First-principles data

At the PET-MAD, by classical dynamics level, Ba4La4AlTi7O21N3 in P1 (temperature: 1600) shows a linear thermal expansivity α averaged over 300–1600 K in MD with a foundation potential of 13.3 ppm/°C.
According to PET-OMat, by classical dynamics, bismuth tantalum niobium oxide (Bi4Ta6Nb12O13) in P4/mmm (temperature: 1600) has a linear thermal expansivity α averaged over 300–1600 K in MD with a foundation potential of 9.1 ppm/°C.